lead tellurate (C2/c) by a calculation of effective masses (r2SCAN on HSE06's structure, without spin-orbit coupling) -> mean hole mass in r2SCAN 2.31 mₑ, density-of-states mass of the electrons 1.69 mₑ, electron mass in the lightest direction 0.86 mₑ, electron mass in the heaviest direction 3.85 mₑ, electrons' distance to the next band at their edge 2.08 eV, density-of-states mass of the holes 4.21 mₑ
Mg₃Al₆Pb₂C₅ (P-3m1), wavelength: 633, thickness: 10 by r2SCAN+rVV10 -> yellowness b* -6, chroma C* 13, share of sunlight that a flat surface absorbs 47 %, share of daylight that a film 10 nm thick passes 39 %, width of the hyperbolic range of photon energy 0.67 eV
MgHfF₆ (R-3) by r2SCAN, of the electrons alone, at long wavelengths -> refractive index 1.403, birefringence 0.001
Ni₄Be₃Zn (P4/mmm) by r2SCAN -> formation energy -0.41 eV per atom
NaSrNiGa (Cmcm) by r2SCAN -> density 3.37 g/cm³, energy above competing phases 55 meV/atom, cohesive energy 2.84 eV/atom, states at Fermi level 0.79 per eV per atom
BaSr₃N₂Cl₂ (R3m) by r2SCAN+rVV10 -> lowest optical vibration 43 cm⁻¹, highest vibration at Γ, with the longitudinal shift 455 cm⁻¹, total width of the hyperbolic ranges 254 cm⁻¹
NbSe₂Br₂ (C2/m) by r2SCAN+D4 -> density-of-states mass of the electrons 4.82 mₑ, electrons' least distance to the next band, among the states near their edge 0.57 eV, electron mass in the lightest direction 0.44 mₑ, electron mass in the heaviest direction 5.71 mₑ, electrons' distance to the next band at their edge 0.75 eV, density-of-states mass of the holes 3.58 mₑ
brookite titanium dioxide (Pbca), temperature: 300 by r2SCAN -> lattice thermal conductivity in its best direction at 300 K by the Boltzmann equation in r2SCAN 5.89 W/(m K), mean lattice thermal conductivity with one isotope of each element at 300 K by the Boltzmann equation in r2SCAN 5.62 W/(m K), share of the heat-carrying phonons' scattering that is by four-phonon collisions at 300 K by the Boltzmann equation in r2SCAN 7 %, free path beyond which half of the heat is carried at 300 K by the Boltzmann equation in r2SCAN 23.7 nm